Simulation summary

| Compound | Space group | System | Method | Remark | γ_surf [J m-2] |
|---|---|---|---|---|---|
| ordered TiTa0.5Nb0.5N2(1 0 0) slab | No. 139 | 10.8 Å film | HSE06 | doubtful: it includes the strain energy of another functional's geometry | 1.29 |
| hexagonal Laves phase CeOs2(10-10) slab | - | 13.8 Å film | PET-OMat-S (machine-learned potential) | - | 1.75 |
| Fe8Zn(1 1 0) slab | No. 139 | 11.9 Å film | PET-OMat-S (machine-learned potential) | - | 2.50 |
| Zr2Ti3RuN6(0 1 0) slab | No. 12 | 13.8 Å film | PET-OMat-S (machine-learned potential) | - | 2.19 |
| Ta4Mo3(1 0 0) slab | No. 12 | 10.1 Å film | LDA | doubtful: it includes the strain energy of another functional's geometry | 3.41 |
| WC-type RuB(11-20) slab | - | 8.5 Å film | optPBE-vdW | - | 3.07 |
| CuGeO3(0 1 0) slab | No. 14 | 13.5 Å film | HISS | doubtful: it includes the strain energy of another functional's geometry | 1.33 |
| Ni2GaS3 | Cc | (010) surface, 16.2 Å film | HISS | doubtful: it includes the strain energy of another functional's geometry | 0.42 |